fluorinated In2O3(111) surface of the bixbyite phase at a F coverage of 3.4 nm⁻², ligand transfer F* + SiBr4 → Br* + SiFBr3, which hands Br to a top In atom (originally bonded to 3 O and 3 F), 1.78 nm² cell by r2SCAN+rVV10 => product-state length of the new Br-In bond 2.75 Å